DFT results

(100) tetragonal Nb2TiMoC4 surface in #119, 8.8 Å thick film
functional: HISS
remark: doubtful: it includes the strain energy of another functional's geometry
γ_surf: 1.59 J m⁻²

Pt, (10-10)-oriented slab, approximately 10 Å thick
functional: LDA
DOS within ~0.2 eV of EF: 1.316 states/eV per atom

Li2SeI6 in R-3
functional: PBEsol+D3(BJ)
remark: doubtful: it includes the strain energy of another functional's geometry
E_form: -1.04 eV/atom

tetragonal ordered Sr0.25Ca0.75Au in #123, neutral hydrogen interstitial (H_i), 32-atom supercell, referenced to the pure elements
functional: HSE06
remark: doubtful: it includes the strain energy of another functional's geometry
formation energy: -0.10 eV